Calculated properties

Ac2HfO2N2 [No. 139]; r²SCAN; ΔH_f -2.6 eV/atom
Rb3EuSb2O6 [P-3m1]; r²SCAN; ΔH_f -2.0 eV/atom
Sc6RhAl3 [No. 11]; r²SCAN; ΔH_f -0.5 eV/atom
Sc5Ni4In [P4/mmm]; r²SCAN; ΔH_f -0.5 eV/atom
TiNbFe2 [No. 123]; r²SCAN; ΔH_f -0.1 eV/atom
Na3LiCe3S8 [No. 166]; r²SCAN; ΔH_f -1.8 eV/atom
Ca4Ag2In [No. 194]; r²SCAN; ΔH_f -0.3 eV/atom
CsErNb6Br18 [No. 163]; r2SCAN+rVV10; ΔH_f -1.3 eV/atom
Sc2Mg [No. 164]; r²SCAN; ΔH_f 0.0 eV/atom
La2Cr2C3 [C2/m]; r²SCAN; ΔH_f -0.2 eV/atom
K3AcPu2S6 [No. 12]; r2SCAN+rVV10; ΔH_f -2.0 eV/atom
RhPt3Cu2 [No. 123]; r²SCAN; ΔH_f -0.1 eV/atom